crystal  system  functional  remark  result
Ge(111), with one Br on each top Ge atom  etch step (*Ge)3GeBr + HF(g) → (*Ge)3GeF + HBr(g) (HF replacing Br), 1.25 nm² cell  RPBE//r2SCAN+rVV10  not checked against measurements  adsorption energy before reaction (negative if bound) -0.02 eV; reaction energy (from the separated reactants to the separated products) 0.18 eV; reaction energy (from the separated reactants to the adsorbed products, before desorption) 0.15 eV; desorption energy of the gaseous product 0.02 eV
(101)-oriented alpha-cristobalite SiO<sub>2</sub> with a silanol number of 4.9 OH/nm2 (all single silanols)  reaction O-InMe2* + OH → O-InMe(OH)* + Me (ligand's substitution by a radical; following O-H* + InMe3 → O-InMe2* + CH4; the grafted In is bonded to one O and one OH of the surface), periodic cell with a 1.63 nm² cross section  RPBE//r2SCAN+rVV10  not checked against measurements; an electron probably moves, or a bond changes, on adsorption; the surface has already gained unpaired spins  adsorption energy before reaction (negative if bound) -1.42 eV